First-principles data

fluorinated monoclinic HfO2(-111) surface (18.3 F/nm²), surface Hf atom (bonded to 3 O, 4 F and H; 2.2 Å below the adsorbate-free surface's top heavy atom) beside intact adsorbed ZnEt2, adsorption density 0.76 nm⁻² by PBEsol ΔSCF on r²SCAN+rVV10 geometries (remark: its lab check passed, but had no case like this; the surface is metastable, as it has a lower form; its calibration, in a metal, may not carry over; a bond of the surface opens; less sure, as electrons probably drifted into a level that the hole pulls down; less sure for a transition metal in a compound) => Hf 4f7/2 binding energy (referenced to the vacuum level of the adsorbate-free surface, calibrated to one measured line) 24.05 eV
(101) surface of α-cristobalite SiO2 with a single-silanol density of 4.9 nm⁻², Hf atom (in Cl2Hf; bonded to 2 Cl, and to 2 O of the surface) of the adsorbed product of the step O-HfCl3* + H → O-HfCl2* + HCl (earlier: HfCl4 binds at O-H and loses Cl as HCl), adsorption density 0.61 nm⁻² by HSE06 ΔSCF on r²SCAN+rVV10 geometries (remark: its lab check passed, but had no case like this; its calibration, in a metal, may not carry over; the product may have lower forms; about the mean of a spin-split line; less sure for a transition metal in a compound) => Hf 4f7/2 binding energy (referenced to the vacuum level of the adsorbate-free surface, calibrated to one measured line) 22.15 eV